DFT results

According to r2SCAN, tetragonal TiVSb in #139 has an unsigned quadrupole coupling constant (QCC) of V of 4.35 MHz, a highest zero-field quadrupole resonance frequency of the V nuclei of 0.931 MHz, an electric field gradient Vzz at Sb of -1.56 ×10²¹ V/m², a Sb-site field-gradient asymmetry parameter of 0.00, an unsigned quadrupole coupling constant (QCC) of Sb of 20.5 MHz and a highest zero-field quadrupole resonance frequency of the Sb nuclei of 6.16 MHz.
At the r2SCAN+rVV10 level, trigonal RbKCeCl₆ in #163 shows an unsigned quadrupole coupling constant (QCC) of Cl of 7.74 MHz and a highest zero-field quadrupole resonance frequency of the Cl nuclei of 3.91 MHz.
At the r2SCAN level, tetragonal BaSr₂Ga in #139 shows an unsigned quadrupole coupling constant (QCC) of Ga of 7.44 MHz and a highest zero-field quadrupole resonance frequency of the Ga nuclei of 3.72 MHz.
According to r2SCAN, hexagonal La₃Mg₃Pt₂Cu in #189 has an unsigned quadrupole coupling constant (QCC) of Mg of 1.99 MHz, a highest zero-field quadrupole resonance frequency of the Mg nuclei of 0.556 MHz, an electric field gradient Vzz at Cu of 0.75 ×10²¹ V/m², a Cu-site field-gradient asymmetry parameter of 0.00, an unsigned quadrupole coupling constant (QCC) of Cu of 4.01 MHz and a highest zero-field quadrupole resonance frequency of the Cu nuclei of 2.01 MHz.
At the r2SCAN level, orthorhombic Ni₂IrCu in #65 shows an unsigned quadrupole coupling constant (QCC) of Cu of 5.64 MHz and a highest zero-field quadrupole resonance frequency of the Cu nuclei of 2.99 MHz.
According to r2SCAN+U, tetragonal RbAc₂CoO₅ in #127 has an unsigned quadrupole coupling constant (QCC) of Co of 162 MHz, a highest zero-field quadrupole resonance frequency of the Co nuclei of 34.6 MHz, an electric field gradient Vzz at Ac of 25.8 ×10²¹ V/m² and an Ac-site field-gradient asymmetry parameter of 0.06.
According to r2SCAN, orthorhombic Sc₂HfFe in #62 has an unsigned quadrupole coupling constant (QCC) of Hf of 1122 MHz, a highest zero-field quadrupole resonance frequency of the Hf nuclei of 234 MHz, an electric field gradient Vzz at Fe of 3.69 ×10²¹ V/m² and a Fe-site field-gradient asymmetry parameter of 0.81.
At the r2SCAN level, hexagonal LaMgCu₂ in #194 shows an unsigned quadrupole coupling constant (QCC) of Mg of 13.0 MHz, a highest zero-field quadrupole resonance frequency of the Mg nuclei of 3.90 MHz, an electric field gradient Vzz at Cu of 5.39 ×10²¹ V/m², a Cu-site field-gradient asymmetry parameter of 0.00, an unsigned quadrupole coupling constant (QCC) of Cu of 28.6 MHz and a highest zero-field quadrupole resonance frequency of the Cu nuclei of 14.3 MHz.